Computed values

lutetium scandate (space group R-3) by r2SCAN => E_f -3.81 eV/atom
LiGeSeS (space group P1) by r2SCAN+D4 => volume 22.2 Å3/atom